Ta3Nb in Cmcm; HSE06; calculated bandgap energy 0.0 eV
columbite Nb$_{2}$CaO$_{6}$; HSE06; calculated bandgap energy 5.3 eV
15R-ZnS in R3m, (0001) biaxial strain, ε = +1.5%; PBEsol; calculated bandgap energy 2.0 eV [measured: unstrained ZnS (phase not stated): band gap 3.54 eV (298 K)]
chalcostibite CuSbS2 in Pnma, -3.6% uniaxial strain along [010], other dimensions held; PBEsol; calculated bandgap energy 0.5 eV [measured: CuSbS2 (Pnma): band gap 1.5 eV (direct, p-type)]